Simulation summary

With DFT-HSE06, we obtain for Au_Si in β-Si3N4 (M_tot = 1 μ_B at q = -2, M_tot = 0 μ_B at q = -3) (remark: such values missed their lab check) an emission width at 0 K (electron capture at charge -2) of 0.41 eV and an emission width at 0 K (hole capture at charge -3) of 0.44 eV.
With DFT-r2SCAN, we obtain for Ta_i in monoclinic HfO2 (P2_1/c) (M_tot = 0 μ_B at q = +3, M_tot = 1 μ_B at q = +2) (remark: the spin is unsure; a lower electronic state was found; such values missed their lab check) an emission width at 0 K (electron capture at charge +3) of 0.46 eV.